initially bare m-HfO2(-111) after substitution of 3.1 O/nm² by 2 Cl per O removed (lateral cell area of 1.31 nm²) was studied in r2SCAN+rVV10, where its highest occupied level of the slab (relative to vacuum) equals -7.59 eV and its lowest unoccupied level of the slab (relative to vacuum) equals -3.72 eV. An aluminum-on-lanthanum substitution in A-lanthanum oxide (ground-state configuration in each charge state) was studied in r2SCAN meta-GGA (remark: not checked against measurements), where its transition level above valence band (+1/0) equals 0.08 eV, its pressure coefficient of the transition level's height above the valence band (+1/0) equals 0 meV/GPa and its pressure coefficient of the transition level's depth below the conduction band (+1/0) equals 2 meV/GPa. Within PBE0-D3(BJ), the gas-phase reaction Al(CH2CHCH2)(CH3)2 → Al(CH2CHCH2)(CH3) + CH3 (remark: not checked against measurements) is found to have a reaction enthalpy at 298 K of 316.4 kJ/mol and a reaction entropy at 298 K and 1 bar of 146 J/(mol K). Within rev-vdW-DF2, the cyclo-CH2CH2CH2CHCH adsorption structure on RhAl(110) with Al/Rh surface termination is found to have a shortest bond from adsorbate C to surface Rh of 2.27 Å and a longest C-C bond length within the adsorbate of 1.53 Å. Within HSE06 hybrid DFT, O vacancy with added N near the amorphous Al2O3/amorphous InGaZnO4 interface (1.6 Å into the a-InGaZnO4 from interface 2) (remark: one site in one model) is found to have a net spin moment (charge state +1) of 0.00 μB, a length of the N atom's shortest bond, to O (charge state +1) of 1.503 Å and an intrinsic atomic orbital (IAO) charge of the N atom (charge state +1) of -0.89 e. Within scalar-relativistic Hartree-Fock, a free pair of neutral carbon and iron atoms (lowest electronic state found, unrestricted calculation) (remark: unlike r2SCAN's) is found to have a net number of unpaired spins (0.25 Å apart) of 2, a net number of unpaired spins (0.3 Å apart) of 2, a net number of unpaired spins (0.35 Å apart) of 2, a net number of unpaired spins (0.4 Å apart) of 2, a net number of unpaired spins (0.6 Å apart) of 2 and a net number of unpaired spins (0.7 Å apart) of 2. Within r2SCAN+rVV10, the band of the Si-O stretch of O bonded to Hf and Si (the lower in wavenumber of 2 such; one mode per cell) at the reacting site after the step O-H* + O-Hf(C5H5)(NMe2)2* → (O)2Hf(C5H5)(NMe2)* + HNMe2 (earlier: HfCp(NMe2)3 binds at O-H and loses NMe2 as HNMe2) on amorphous SiO2 with 4.1 OH/nm² (lateral cell size 1.5 nm²) (remark: one small patch, and a learned potential made the glass; the product may have lower forms) is found to have a mean length of the stretching bonds of 1.618 Å, a Cartesian force constant between the bond's two atoms (along the bond) of 25.1 eV/Å² and a share of the named motion in the band of 50 %. Within ωB97M-V/SMD//B3LYP-D4, Ge–O bond cleavage in Ge(OH)3-OSiH3 (a cluster model of SiGe oxide) by HBr in aqueous solution (3 additional explicit water molecules, 1 M preassociated etchant, associative pathway) (remark: this method missed its lab check; in ωB97M-V/SMD it lies below a neighboring minimum, so is no barrier from that side) is found to have a Gibbs energy of the first transition state relative to the separated reactants (Ge-Br forms and 2 H transfers, 25 °C) of 39.1 kJ/mol. The reaction Si-O + HBr → Si-Br + H-O of one molecule with one Si-O bond in low-k organosilicate glass (SiCOH) with a 1:1 CH3:Si ratio (Si22C22O33H66 supercell) (in the reaction product, for a 1.63 Å bond chosen as representative, where the Si under attack was bound to 3 O and 1 C and the departing O to 2 Si at 148° to the bond) was studied in r2SCAN+rVV10 (remark: the glass is a bond-switching model), where its distance from the attacked Si to the leaving O equals 3.24 Å, its distance from the attacked Si to the molecule's Br equals 2.22 Å, its distance from the molecule's Br to the transferred H equals 3.14 Å and its distance from the leaving O to the transferred H equals 0.97 Å. Sb on Si sites at the (211) twin boundary in C11b WSi2 (one solute per 0.85 nm² of boundary area) was studied in r2SCAN meta-GGA (remark: not checked against measurements), where its Rice-Wang change in the work of separation per solute atom (negative if embrittling) (solute at its most stable site on either fracture surface) equals -2.21 eV, its change in the work of separation per area (solute at its most stable site on either fracture surface) equals -0.41 J/m² and its free-surface segregation energy from a substitutional site in bulk WSi2 (negative if bound) (solute at its most stable site on either fracture surface) equals -3.44 eV. Within r2SCAN meta-GGA, an arsenic-on-gallium substitution in β-gallium oxide (space group #12) (ground-state configuration in each charge state) (remark: not checked against measurements) is found to have a lowest principal value of the elastic dipole (positive if it expands the crystal) (charge +2, Fermi level at the valence band top) of -0.3 eV, a middle principal value of the elastic dipole (positive if it expands the crystal) (charge +2, Fermi level at the valence band top) of 1.0 eV and a highest principal value of the elastic dipole (positive if it expands the crystal) (charge +2, Fermi level at the valence band top) of 2.4 eV. Within HSE06 on r2SCAN geometries, an H atom (neighbours Ga at 1.67 Å (which has 3 O), Zn at 1.89 Å (3 O); nearest O at 2.70 and 2.76 Å) at an O vacancy holding one H (charge +1; as H on metal; the missing O was bonded to 1 In, 2 Ga and 1 Zn; nearest metals Ga at 2.0 Å, Ga at 2.0 Å, Zn at 2.1 Å, In at 2.4 Å and Zn at 3.7 Å) in low-density non-crystalline InGaZnO4 (mass density 5.24 g/cm³) (remark: such values missed their lab check, which had only other elements; a learned potential made the glass; the structure isn't a minimum in HSE06) is found to have a quadrupole coupling C_Q of ²H of 0.065 MHz and a field-gradient asymmetry η of 0.10. Within r2SCAN meta-GGA, an In atom (neighbours O at 2.12, 2.14, 2.16, 2.16 and 2.43 Å; nearest metal Ga at 3.06 Å; 2.77 Å from the defect) at an O vacancy holding one H (charge 0; as H on metal; the missing O was bonded to 1 In, 1 Ga and 1 Zn; nearest metals Ga at 1.9 Å, In at 2.0 Å, Zn at 2.3 Å, In at 2.8 Å and Ga at 3.0 Å) in amorphous In-Ga-Zn oxide (In:Ga:Zn = 3:2:1) (remark: a learned potential made the glass; it may ionize in a larger cell; this form is never the stable one in HSE06) is found to have a net s spin on the atom (in its PAW sphere) of 0.029 electrons, a net p spin on the atom (in its PAW sphere) of 0.018 electrons and a net d spin on the atom (in its PAW sphere) of 0.008 electrons. Within HSE06 on r2SCAN geometries, Fe_Zn at the (111) intrinsic stacking fault in ZnTe (zinc telluride) (space group #216) (net charge +1 e) (remark: not checked against measurements) is found to have a segregation energy (on the site nearest the fault plane, negative if bound, from the side of the polar fault on which the guest's energy is lower) of 0.000 eV and a segregation energy (on the lowest site near the fault, negative if bound, from the side of the polar fault on which the guest's energy is lower) of -0.005 eV. the transition state of the gas-phase reaction HfCp2Cl2 + SiH(OSiH3)3 → Hf(Si(OSiH3)3)CpCl2 + CpH (singlet path; second reactant: a molecular model of a hydride; surface modeled: silica) was studied in ωB97X-D3(BJ), where its H-C distance (forming bond) equals 1.18 Å and its H-C Mayer bond order (forming bond) equals 0.67. Within PBEsol + Kubo-Greenwood, random substitution of ruthenium by phosphorus in Ru (ruthenium) (space group #194) (mean over directions with stationary atoms, 3.1 defects for every 100 sites of the host lattice) (remark: not checked against measurements) is found to have a residual resistivity of 25.7 μΩ cm and a residual resistivity per defect concentration of 8.2 μΩ cm per % of sites. Within RPBE on r2SCAN+rVV10 geometries, Fe adatom on free-standing 1L 1H-MoTe2 with one V_Mo point defect (remark: the same calculation in r2SCAN+rVV10 missed its lab check) is found to have a binding energy (at its deepest site, against the free atom, positive if bound) of 6.45 eV and an energy relative to an adatom on the pristine sheet (at its deepest site) of -5.47 eV. Tricarbonyl(trimethylenemethane)ruthenium adsorbed on a full inhibitor layer of trimethoxy(propyl)silane (bound by Si(nPr)(OMe)3 → SiC5H13O2* + CH2O* + ½ H2; 2.0 per nm²) on bare W(110) surface (lateral cell area: 1.48 nm²) was studied in transition-state theory on optB88-vdW//r2SCAN+rVV10 (remark: not checked against measurements; with estimated vibrations), where its Arrhenius activation energy of molecular desorption (250 °C) equals 0.74 eV, its log10 of the rate constant of molecular desorption in s⁻¹ (150 °C) equals 8.8, its log10 of the rate constant of molecular desorption in s⁻¹ (250 °C) equals 10.5 and its log10 of the rate constant of molecular desorption in s⁻¹ (350 °C) equals 11.6. A surface Al atom (bonded to 4 N, and to In of the adsorbate; 1.0 Å below the adsorbate-free surface's top heavy atom) beside intact adsorbed InMe3 on clean AlN(10-10) (adsorbed at an areal density of 1.08/nm²) was studied in PBEsol ΔSCF on r2SCAN+rVV10 geometries (remark: its lab check passed, but had no case like this; partly dissociated, with a bond stretched by over 18%; at best metastable, as a reacted form is lower), where its core-level Al 2p3/2 binding-energy shift (relative to the substrate's own line) equals 0.05 eV. the gas-phase reaction GeH3(NEt2) → GeH3 + NEt2 was studied in a collision-limit estimate on PBE0-D3(BJ) (remark: not checked against measurements), where its log10 of an upper bound on the high-pressure rate constant in s⁻¹ (200 °C) equals -11.6, its log10 of an upper bound on the high-pressure rate constant in s⁻¹ (300 °C) equals -6.4 and its log10 of an upper bound on the high-pressure rate constant in s⁻¹ (400 °C) equals -2.7. a free pair of neutral oxygen and gallium atoms (lowest electronic state found, classical scattering, repulsive part of the potential, vs. center-of-mass energy) was studied in scalar-relativistic LDA (remark: not checked against measurements), where its momentum-transfer cross section (at 100 eV) equals 2.30 Å², its momentum-transfer cross section (at 300 eV) equals 1.32 Å², its momentum-transfer cross section (at 1000 eV) equals 0.633 Å² and its momentum-transfer cross section (at 3000 eV) equals 0.287 Å². SiI2CH2CHCH2* → CH2CHCH2* + SiI2* over Ni-terminated δ-Ni2Si (100) (b < a < c) was studied in harmonic transition-state theory on optB88-vdW//rev-vdW-DF2 (remark: the same calculation in rev-vdW-DF2 missed its lab check on barriers), where its log10 of the forward rate constant in s⁻¹ (200 °C) equals 3.8, its log10 of the forward rate constant in s⁻¹ (300 °C) equals 5.4 and its log10 of the forward rate constant in s⁻¹ (400 °C) equals 6.5. Cd on C's site in 4H-SiC (space group P63mc) (on the 2b site with 4 Si neighbours at a mean 1.88 Å, with the pure elements as reservoirs) was studied in r2SCAN with HSE06 band edges (remark: not converged with the cell's size; not checked against measurements), where its formation energy with Fermi level in mid gap equals 9.65 eV and its most stable charge with Fermi level in mid gap equals 1 e. Within r2SCAN-D4//ωB97X-D3(BJ), dissociative electron ionisation of an isolated AsFBr2 molecule giving neutral AsFBr, Br⁺ and 2 outgoing electrons (remark: not checked against measurements) is found to have a thermochemical threshold energy at 0 K of 14.58 eV.